According to r2SCAN, HfVZn2 (P4/nmm) has an energy of formation of -0.10 eV/atom. At the rev-vdW-DF2 level, S (R-3m, No. 166) shows a calculated band gap of 1.41 eV. In the lab, S (Fddd) shows a band gap of 2.65 eV (298 K). According to r2SCAN, CrMoC (Pna2_1, No. 33) has a density of 7.70 g/cm³, an energy above competing phases of 86 meV/atom, a cohesive energy of 5.60 eV/atom and a states at Fermi level of 0.52 per eV per atom. According to PBEsol+DMFT at 600 K with a fixed double counting, RhCoSr2 (P2/m, No. 10) (double counting: fixed, bands: pbesol, kelvin: 600) has a magnetic ions' share of the states at the poorer edge of the gap by DMFT, taken as 0 if there is no gap or a wide band sets it of 0.00 %. At the r2SCAN+rVV10 level, CBi (Fmmm, No. 69) shows a net moment of 0.00 μB/atom. According to r2SCAN+rVV10, a (010) slab of ordered CuGa0.5Al1.5PSe2 (C2, No. 5) has a surface energy of 0.49 J/m2. According to HSE06, RuBiSrO6 (P312, No. 149) has a calculated band gap of 2.19 eV. According to r2SCAN, CoKCsH3 (P-1, No. 2) (remark: the magnetic order is undecided) has a largest atomic moment of 1.56 μB, a magnetisation of 0.14 T, a size of the spin polarisation at Fermi level of 100 % and a lead of parallel spins over the best other order of 0.0 meV per magnetic atom.